- beta-Ga2O3 (C2/m), Ni on Ga's site, charge +1, on the Ga site with 6 O at 1.94 to 2.07 Å, atom: Ga with 6 O at 1.92 to 2.11 Å, 3.1 Å from the defect: DFT-r2SCAN ground-state partial charge on gallium from Bader analysis 1.99 e, shift in the QTAIM atomic charge of Ga from its value in the defect-free crystal -0.01 e